Calculated properties

[r2SCAN] V_O + F near the Si4O5N2/Si(001) interface, 0.3 angstroms inside the Si4O5N2 (amorphous) from interface 1 (remark: one site in one model; not checked against measurements): binding energy (positive if bound) relative to interstitial F 4.7 Å into the amorphous Si4O5N2 (Fermi level at mid-gap of Si) = 0.75 eV, binding energy (positive if bound) relative to interstitial F 4.7 Å into the amorphous Si4O5N2 (Fermi level at the CBM of Si) = 0.49 eV